Calculated properties

ZrWO5 in Pm (+1% biaxial strain in the (001) plane) was studied in DFT-r2SCAN, where its cell length a equals 3.922 Å, its b-axis length equals 3.832 Å, its lattice parameter c equals 6.535 Å, its crystal density equals 6.055 g cm⁻³, its average nearest-neighbour interatomic distance equals 1.900 Å and its distance from tungsten to the closest atom in its first coordination shell equals 1.791 Å.
K₂NaCrF₆ in Fm3̄m was studied in DFT-PBE, where its cell length a equals 8.402 Å, its crystal density equals 2.992 g cm⁻³ and its average nearest-neighbour interatomic distance equals 2.175 Å. In the lab, it shows a = 8.266 Å (elpasolite, X-ray diffraction).
Within DFT-PBE, a 2D slab of vanadium(V) oxide (-1.2% uniaxial strain along the shortest lattice vector) is found to have a cell length a of 3.543 Å, a b-axis length of 11.41 Å, an average nearest-neighbour interatomic distance of 1.697 Å, a thickness d from the bottommost to the topmost atom of 4.430 Å, a distance from oxygen to the closest atom in its first coordination shell of 1.578 Å and a longest O–neighbour distance in the first coordination sphere of 2.037 Å.
Within DFT-PBEsol, diplatinum silicide in P6₃/mmc (at 16 gigapascals) is found to have a cell length a of 4.100 Å, a lattice parameter c of 5.598 Å, a crystal density of 17.04 g cm⁻³, an average nearest-neighbour interatomic distance of 2.495 Å, a distance from platinum to the closest atom in its first coordination shell of 2.367 Å and a volumetric strain of -6.984 %. In experiments on Pt2Si (α, ZrH2 type, I4/mmm) at ambient pressure, the density is 15.196 g/cm³ (at 34 at.% Si, X-ray density).
Within DFT-PBEsol, ScYTi₂O₆ in R32 (at 4.5 gigapascals) is found to have a cell length a of 5.420 Å, a lattice parameter c of 12.65 Å, a crystal density of 5.038 g cm⁻³, an average nearest-neighbour interatomic distance of 2.001 Å and a Ti-site bond length averaged over the 6 nearest neighbours of 1.980 Å.
LuOH in Fddd (at 9 GPa) was studied in DFT-PBE (remark: doubtful), where its cell length a equals 7.111 Å.
LaScTiBiO₆ in Pm (at 2 gigapascals) was studied in DFT-PBEsol, where its cell length a equals 5.150 Å, its b-axis length equals 3.490 Å, its lattice parameter c equals 7.685 Å, its crystal density equals 6.452 g cm⁻³, its average nearest-neighbour interatomic distance equals 1.994 Å and its distance from oxygen to the closest atom in its first coordination shell equals 1.794 Å.
Within DFT-r2SCAN, Ta₂NbVO₁₀ in Pm (at 1.5 gigapascals) is found to have a cell length a of 3.907 Å, a b-axis length of 3.771 Å, a lattice parameter c of 12.68 Å, a crystal density of 5.920 g cm⁻³, an average nearest-neighbour interatomic distance of 1.833 Å and a distance from oxygen to the closest atom in its first coordination shell of 1.602 Å.
Within PBE+D3(BJ), Cd₂Sb₂Te₅ in P3̄m1 (+2.25% [112̄0] uniaxial strain) is found to have a cell length a of 4.286 Å, a lattice parameter c of 16.46 Å, a crystal density of 6.914 g cm⁻³, an average nearest-neighbour interatomic distance of 2.989 Å, a distance from cadmium to the closest atom in its first coordination shell of 2.982 Å and a longest Cd–neighbour distance in the first coordination sphere of 3.029 Å.
Within PBE+D3(BJ), TiSnS3Te in P3m1 (+0.5% biaxial strain in the (0001) plane) is found to have a cell length a of 3.624 Å, a lattice parameter c of 11.92 Å, a crystal density of 4.779 g cm⁻³, an average nearest-neighbour interatomic distance of 2.554 Å, a distance from tin to the closest atom in its first coordination shell of 2.570 Å and a longest Sn–neighbour distance in the first coordination sphere of 2.574 Å.
In3GaAsSb3 in Cm (+0.75% uniaxial strain along [100]) was studied in DFT-PBEsol, where its cell length a equals 14.85 Å, its b-axis length equals 4.459 Å, its lattice parameter c equals 7.734 Å, its crystal density equals 5.629 g cm⁻³, its average nearest-neighbour interatomic distance equals 2.653 Å and its distance from indium to the closest atom in its first coordination shell equals 2.654 Å.
Rh₂CdSn in Fm3̄m (at 5 gigapascals) was studied in DFT-PBEsol, where its cell length a equals 6.309 Å, its crystal density equals 11.56 g cm⁻³, its average nearest-neighbour interatomic distance equals 2.732 Å, its distance from rhodium to the closest atom in its first coordination shell equals 2.732 Å, its longest Rh–neighbour distance in the first coordination sphere equals 2.732 Å and its volumetric strain equals -2.586 %.
rock-salt lead selenide in Fm3̄m was studied in DFT-PBEsol, where its cell length a equals 6.104 Å, its crystal density equals 8.356 g cm⁻³ and its average nearest-neighbour interatomic distance equals 3.052 Å. When it is measured, a = 6.152 Å (rock-salt) and the density is 8.1 g/cm³ (clausthalite, cubic, single crystal).
Within rev-vdW-DF2, ZrTaTe₄ in P3̄m1 (+0.75% [112̄0] uniaxial strain) is found to have a cell length a of 3.800 Å, a lattice parameter c of 13.45 Å, a crystal density of 7.691 g cm⁻³, an average nearest-neighbour interatomic distance of 2.852 Å, a distance from zirconium to the closest atom in its first coordination shell of 2.883 Å and a longest Zr–neighbour distance in the first coordination sphere of 2.887 Å.
Within DFT-PBEsol, Ta₃NbC₄ in Cmmm is found to have a cell length a of 6.286 Å, a b-axis length of 8.878 Å, a lattice parameter c of 3.146 Å, a crystal density of 12.94 g cm⁻³ and an average nearest-neighbour interatomic distance of 2.216 Å.
Within DFT-PBEsol, Ba₃SrSi₈ in Cmmm (biaxial ε∥ = +1.6%, (001) plane) is found to have a cell length a of 8.461 Å, a b-axis length of 9.971 Å, a lattice parameter c of 6.929 Å, a crystal density of 4.115 g cm⁻³, an average nearest-neighbour interatomic distance of 2.705 Å and a distance from strontium to the closest atom in its first coordination shell of 3.341 Å.